| Crystal | Functional | Remark | Decadic logarithm of the forward rate coefficient in s⁻¹ at 200 °C | Decadic logarithm of the forward rate coefficient in s⁻¹ at 300 °C | Decadic logarithm of the forward rate coefficient in s⁻¹ at 400 °C |
|---|---|---|---|---|---|
| splitting of chemisorbed Mo(NO) into a molybdenum adatom and adsorbed NO on Mo(321) | harmonic transition-state theory on RPBE//rev-vdW-DF2 | a ligand is bound by another atom than usual | 7.4 | 8.4 | 9.1 |